Computed values

Calculations on Th2NiC2 (space group I4/mmm) with r2SCAN yield a shear modulus of elasticity of 55 GPa and a Young modulus of 145 GPa.
Calculations on HgSc2Se4 (space group P-3m1) with r²SCAN+rVV10 yield a shear modulus of elasticity of 10 GPa and a Young modulus of 29 GPa.
Calculations on Zr2CN (space group R-3m) with PBE yield a shear modulus of elasticity of 170 GPa and a Young modulus of 412 GPa.
With r2SCAN, we obtain for CaU2WO10 (space group P1) a shear modulus of elasticity of 43 GPa and a Young modulus of 110 GPa.
With r²SCAN+rVV10, we obtain for LiTlSnF6 (space group P312) a shear modulus of elasticity of 12 GPa and a Young modulus of 33 GPa.
With PBE, we obtain for Hf3Ga2 (space group P4/mbm) a shear modulus of elasticity of 72 GPa and a Young modulus of 179 GPa.
Calculations on TiGeSb (space group P4/nmm) with r2SCAN yield a shear modulus of elasticity of 85 GPa and a Young modulus of 202 GPa.
Calculations on GdPd2Si2 (space group I4/mmm) with r2SCAN yield a shear modulus of elasticity of 59.9 GPa and a Young modulus of 157 GPa.
Calculations on Pd7Ga2 (space group P-1) with PBE yield a shear modulus of elasticity of 28 GPa and a Young modulus of 80 GPa.
Calculations on nickel metaborate (space group C2/c) with r²SCAN+rVV10 yield a shear modulus of elasticity of 129 GPa and a Young modulus of 325 GPa.
With r²SCAN+rVV10, we obtain for Tl2SbAsO6 (space group P-31c) a shear modulus of elasticity of 28 GPa and a Young modulus of 70 GPa.
Calculations on Pt2Sn3 (space group P63/mmc) with PBE yield a shear modulus of elasticity of 30 GPa and a Young modulus of 83 GPa.